Calculated properties

ZnSe (F-43m) with In on 3.12% of the Zn sites (6.9×10²⁰ cm⁻³) (periodic array of neutral dopants, at the undoped r2SCAN lattice, no spin-orbit coupling) was studied in r²SCAN (remark: not checked against measurements; its carriers are neither clearly free nor bound), where its mean energy of the minority-spin In s level in the conduction band (above the valence band edge) equals 2.63 eV, its bottom of the minority-spin In s level in the conduction band (above the valence band edge) equals 2.53 eV, its top of the minority-spin In s level in the conduction band (above the valence band edge) equals 2.69 eV, its filling of the minority-spin In s level in the conduction band equals 0.0 % and its share on In of the minority-spin In s level in the conduction band equals 40 %.